transition-state theory on rev-vdW-DF2//r²SCAN+rVV10 predicts that the reaction C11H19O2* + H2 → Hthd + H* at a full inhibitor layer of 2,2,6,6-tetramethyl-3,5-heptanedione (enol) (bound by Hthd → C11H19O2* + ½ H2; 1.3 per nm²) on bare W(110) (1.48 nm² cell, gas at 10 Pa) (remark: r2SCAN+rVV10 missed its lab check on layers' densities and losses) has an Arrhenius activation energy for reaction from the adsorbed state (250 °C) of 0.54 eV, a base-10 logarithm of the unimolecular rate constant from the adsorbed state in s⁻¹ at 250 °C of 4.5, a decadic logarithm of the reverse reaction rate constant, k in s⁻¹, at 250 °C of 10.9, an Arrhenius desorption energy E$_{des}$ of the gaseous product, T = 250 °C of 2.41 eV, a log10 of the first-order rate constant for desorption of the gaseous product in s⁻¹ at 250 °C of -2.9 and a log10 of the reaction probability per surface collision at 250 °C of -21.5. transition-state theory on rev-vdW-DF2//r²SCAN+rVV10 gives H2 adsorbed on a full inhibitor layer of isopropanol (bound by iPrOH → C3H7O* + ½ H2; 3.8 per nm²) on pristine Ru(0001) (10 Pa gas pressure, 1.57 nm² cell) (remark: r2SCAN+rVV10 missed its lab check on layers' densities and losses; the adsorbed molecule has a nearly broken bond) a log₁₀ of the equilibrium fractional surface coverage of the undissociated molecule at 250 °C, reactions excluded of -7.4. optB88-vdW//r²SCAN+rVV10 gives the reaction C4H11O2Si* + H2 → C4H12O2Si + H* at a full inhibitor layer of butyltrihydroxysilane (bound by Si(nBu)(OH)3 + H* → SiC4H11O2* + H2O; 2.8 per nm²) on amorphous SiO2 with 4.1 OH per nm² (1.45 nm² cell) (remark: r2SCAN+rVV10 missed its lab check on layers' densities and losses; one patch of a glass that a learned potential made; the slab has a lower form) an activation energy E$_a$ referenced to the adsorbed state of 2.66 eV, an apparent barrier (transition state vs. separated reactants) of 2.53 eV, a reaction energy before product desorption, relative to the separated reactants of 0.82 eV, an energy of the separated products relative to the separated reactants of 2.45 eV and a product desorption energy of 1.62 eV. transition-state theory on optB88-vdW//r²SCAN+rVV10 gives HfCl4 adsorbed on a full inhibitor layer of phenylphosphonic acid (bound by PhPO3H2 + OH* → PC6H5O3* + H* + H2O; 3.3 per nm²), less one molecule per cell, on amorphous HfO2 with 6.7 OH per nm² (1.19 nm² cell, gas at 10 Pa) (remark: not checked against measurements; one patch of a glass that a learned potential made; with estimated vibrations) a log₁₀ of the equilibrium fractional surface coverage of the undissociated molecule at 250 °C, reactions excluded of 0.0. transition-state theory on r²SCAN+rVV10 gives the reaction [C4H9S]* + GaCl3 → Cl* + [C4H9S]GaCl2 at a full inhibitor layer of butanethiol (bound by BuSH → C4H9S* + ½ H2; 5.6 per nm²), less one molecule per cell, on bare TiN(100) (1.78 nm² cell, gas at 10 Pa) (remark: not checked against measurements; in the adsorbed product the ligand only bridges to the surface; the reference layer relaxed to a lower form; with estimated vibrations) an Arrhenius desorption energy E$_{des}$ of the gaseous product, T = 250 °C of 1.27 eV, a log10(ν$_{des}$ / s⁻¹) of the gaseous product at 250 °C of 19.6 and a log10 of the first-order rate constant for desorption of the gaseous product in s⁻¹ at 250 °C of 7.4. transition-state theory on r²SCAN+rVV10 predicts that the reaction Hf(OiPr)4 → Hf(OiPr)3* + OiPr* (Hf(OiPr)4 = tetraisopropoxohafnium) at a full inhibitor layer of acetic acid (bound by AcOH → C2H3O2* + ½ H2; 6.7 per nm²) on bare Cu(111) (1.48 nm² cell, gas at 10 Pa) (remark: not checked against measurements; a higher saddle may lie on the way; a product has no bond to the surface, and might desorb; a surface atom is drawn up, over an unknown barrier; from a constrained structure, not a true saddle; the inhibitors move aside, over an unknown barrier; the product can fall back, so it assumes a further step that takes 1 s; with estimated vibrations) has a log10 of the net rate per site in s⁻¹ at 150 °C, for this reaction in the absence of competing ones of -26.1, a log10 of the net rate per site in s⁻¹ at 250 °C, for this reaction in the absence of competing ones of -23.4 and a log10 of the net rate per site in s⁻¹ at 350 °C, for this reaction in the absence of competing ones of -22.1.